DFT results

When PrInO3 perovskite is calculated with DFT-r2SCAN, the density is 7.27 g cm⁻³ and the formation energy ΔEcp relative to the most competing phases is -32 meV/atom.